Crystal  System  Functional  Calculated band gap [eV]
defect stannite ZnGa2S4(101)  9.3 Å film  HSE06@PBE  3.20